{"formula": "SnGe4Si4C3", "sg": "Cm", "xc": "PBE", "mean shortest distance from Ge to any other atom [Å]": 2.116, "mean shortest distance from Sn to any other atom [Å]": 2.192}
{"formula": "Mo3Co3SnGeSi2", "sg": "Pm", "xc": "r²SCAN", "mean shortest distance from Ge to any other atom [Å]": 2.253, "mean shortest distance from Sn to any other atom [Å]": 2.441}
{"formula": "Sn3Ge5Si4C4", "sg": "Cm", "xc": "r²SCAN", "mean shortest distance from Ge to any other atom [Å]": 2.399, "mean shortest distance from Sn to any other atom [Å]": 2.380}
{"formula": "SnGeNBr", "case": "sheet", "xc": "PBE", "remark": "doubtful", "mean shortest distance from Ge to any other atom [Å]": 1.976}